PBE+U run on CaFeAlO₄ (#37) finished: unit-cell edge length a = 8.220 angstrom, cell length b = 16.72 angstrom, length of lattice vector c = 6.170 angstrom
GGA-PBE run on Sn2GeSi (P3m1), at 4.5 GPa finished: unit-cell edge length a = 4.217 angstrom, length of lattice vector c = 6.944 angstrom, volumetric mass density = 5.250 g/cm³, ⟨d_NN⟩ = 2.581 angstrom, shortest Ge nearest-neighbour distance = 2.599 angstrom, distance from germanium to the furthest atom in its first coordination sphere = 2.620 angstrom